Calculated properties

amorphous SiCN:H dielectric whose H atomic fraction is 39% (represented by Si₃₆N₂₂C₂₈H₅₄), reaction Si-CH3 + HCl → Si-Cl + CH4 of one molecule with one Si-CH3 bond, attack at the Si of one SiN1C3 unit, 1.87 Å bond picked for low saddle-point energy, leaving C attached to 3 H and 1 Si at 111°, 111° and 112° to this bond by r2SCAN on r2SCAN+rVV10 geometries (remark: barely checked against measurements; the glass is a bond-switching model; probably about 0.2 eV too low, to judge by coupled cluster on molecules; the highest of 2 saddles; a higher saddle may lie on the way) -> transition-state energy (relative to the free gas and the empty glass) 0.84 eV, activation barrier (from the molecule's lowest state beside the bond) 0.86 eV
amorphous SiO₂ film surface with an areal OH density of 4.1/nm², reaction [C4H10O3P]* + Ru(dmbd)(CO)3 → [C4H10O3P]Ru(dmbd)(CO)2* + CO (Ru(dmbd)(CO)3 = tricarbonyl(2,3-dimethylbutadiene)ruthenium) at a full inhibitor layer of butylphosphonic acid (bound by BuPO3H2 + OH* → PC4H10O3* + H2O; 3.4 per nm²), 1.45 nm² supercell by ωB97M-V//r2SCAN+rVV10 (remark: not checked against measurements; an unconfirmed saddle; one patch of a glass that a learned potential made; the slab has a lower form) -> transition-state energy (relative to the separated reactants) 0.62 eV, activation barrier (from the adsorbed state) 1.45 eV
amorphous HfO2 with 6.7 OH per nm², reaction [C5H9O2]* + Hf(NMe2)4 → NMe2* + [C5H9O2]Hf(NMe2)3* (Hf(NMe2)4 = tetrakis(dimethylamido)hafnium) at a full inhibitor layer of pivalic acid (bound by tBuCOOH + OH* → C5H9O2* + H2O; 3.3 per nm²), 1.19 nm² cell by optB88-vdW//r2SCAN+rVV10 (remark: not checked against measurements; a higher saddle may lie on the way; an unconfirmed saddle; one patch of a glass that a learned potential made) -> transition-state energy (relative to the separated reactants) 1.07 eV, activation barrier (from the adsorbed state) 1.94 eV
Al₃O₃N with an amorphous structure, reaction Al-N + H2O → Al-OH + H-N of one molecule with one Al-N bond, cleavage of one 1.87 Å bond chosen for a low-lying transition state, between an attacked Al bonded to 2 O and 2 N and a leaving N bonded to 4 Al at 82°, 110° and 156° to the cleaved bond by rev-vdW-DF2 on r2SCAN+rVV10 geometries (remark: barely checked against measurements; a learned potential made the glass; probably about 0.2 eV too low, to judge by coupled cluster on molecules; the search is unsure in glasses with a metal) -> transition-state energy (relative to the free gas and the empty glass) 0.45 eV